r2SCAN ΔSCF on r2SCAN+rVV10 geometries predicts that a surface Ga atom (bonded to 3 N, and to Cl of the adsorbate; level with the adsorbate-free surface's top heavy atom; one of 2 alike) beside intact adsorbed ZrCl4 on clean GaN(10-10) slab (surface concentration Γ = 1.01 nm⁻²) (remark: its lab check passed, but had no case like this; its calibration, in a metal, may not carry over) has an E$_{B}$(Ga 2p3/2) (adsorbate-free surface E$_{vac}$ = 0, calibrated to one experimental line) of 1121.94 eV.
r2SCAN on r2SCAN+rVV10 geometries gives reacted Si2Cl6 (split into Cl4Si2 (on O) and 2 × Cl (on Hf)) on hydroxyl-terminated monoclinic HfO$_{2}$ (-111) (terminal OH: 2.3 nm⁻², bridging OH: 2.3 nm⁻², H$_{2}$O: 2.3 nm⁻²) (surface concentration Γ = 0.76 nm⁻²) (remark: other products may be lower) a ΔE$_{vac}$ (adsorbate-covered minus adsorbate-free surface) of 0.85 eV.
r2SCAN+rVV10 gives the etch step PF3(g) → F (on 1 Al) + PF2 (on 1 Al and 1 O), with the surface's Al-O parted (PF3 breaking its P-F bond) on bare α-Al2O3(0001) (1.37 nm² cell) (remark: charges from the smooth valence density) a net atomic charge of the reacting O in the TS from Bader analysis of -1.54 e, a net atomic charge of the reacting Al in the TS from Bader analysis of 2.48 e, a net atomic charge of the reacting P in the TS from Bader analysis of 2.21 e and a net atomic charge of the reacting F in the TS from Bader analysis of -0.80 e.
ωB97M-V/C-PCM//B3LYP-D4 gives water-induced Si-O bond cleavage of the Si(CH$_{2}$CH$_{2}$CF$_{3}$)(OH)$_{2}$-OSiH$_{3}$ cluster (low-k film or silane monolayer model) in aqueous solution (3 additional explicit water molecules, pure water, associative mechanism) (remark: this method missed its lab check; the change with temperature is unreliable) a log10 of the Eyring rate constant per bond (s⁻¹) in pure water at 80 °C of -5.0 and a log10 of the Eyring rate constant per bond (s⁻¹) in pure water at 160 °C of -3.6.
HSE06 band edges on the r2SCAN+rVV10 line-up gives (100)-oriented t-ZrO$_{2}$ (P42/nmc) between two platinum (110) electrodes shorted together (8 cation planes, same lattice as the polar phase, pseudocubic indices, fourfold axis parallel to the film plane along the polar phase's long axis, fcc Pt electrodes strained onto the film, abrupt monodomain) (remark: this method missed its lab check; the electrode is strained by up to 5.3%; an electrode reconstructed) an electron barrier height averaged over both interfaces of 2.34 eV and an E$_{F}$ − E$_{VBM}$ (mean of both interfaces) of 3.37 eV.
r2SCAN+rVV10//rev-vdW-DF2 gives the decomposition of adsorbed Ru(CH$_{3}$CH(CH$_{2}$)CH$_{3}$)Cl(CO)$_{3}$ to adsorbed RuCl(CO)$_{3}$ and CH$_{3}$CH(CH$_{2}$)CH$_{3}$ species on the Al/Ru-terminated (110) surface of RuAl (remark: this method puts whole depositions too far uphill; a ligand is bound by another atom than usual; the slab's lower magnetic state isn't used) a reaction energy relative to isolated adsorbed species, without coadsorbate interactions of -0.48 eV.
r2SCAN-D4/SMD//B3LYP-D4 with 12 explicit outer waters gives the reduction half-reaction of [TeOF$_{5}$(OH)]²⁻ in aqueous solution, [TeOF$_{5}$(OH)]²⁻ + 2 H⁺ + 2 e⁻ → [TeF$_{5}$(OH)]²⁻ + H$_{2}$O (remark: the method's mean absolute error on like measurements is 0.30 V) a standard half-cell reduction potential versus SHE of 1.25 V.
DFT-r2SCAN predicts that Zn at the Rh(111)/α-quartz SiO$_{2}$(0001) coincidence interface with O-terminated SiO$_{2}$ (site of lowest segregation energy, one solute atom per 0.81 nm², near-coincidence match of 13:4 surface cells, in-plane rotation 13.9°, misfit accommodated by straining SiO$_{2}$ -1.5% and -1.5%) (remark: an idealized interface, with no sites tried inside the SiO2) has a shortest Zn-O distance from the solute of 1.92 Å, a shortest Zn-Rh distance from the solute of 2.56 Å, a Bader charge of solute Zn of 1.31 e and a site volume of the Zn solute from Voronoi tessellation of 12.0 Å3.